At the PBE+D3(BJ) level, ordered Cd0.25Mg0.75O (space group P4mm) shows a formation energy of -1.89 eV/atom.

According to PBE+U, AuFeO3 (space group Cm) has a formation energy of -0.89 eV/atom.